vacuum-separated HfO2 (001) slab containing 2 cation planes and constructed from the non-centrosymmetric orthorhombic structure (space group Pca2_1), polar c axis, 2 H2O adsorbed on each surface per 26 Å² cell, surfaces labeled by the as-cut polarization; r2SCAN+rVV10 (remark: not checked against measurements; the film left that phase as it relaxed, and what it became depends on the search); excess stress per surface in the direction of the 5.01 Å cell edge (positive values tensile) -2.08 N/m; half the slab's total excess 2D stress perpendicular to the 5.01 Å lattice vector (tensile positive) -2.51 N/m; magnitude of the excess shear stress per face along the 5.01 Å cell edge 0.01 N/m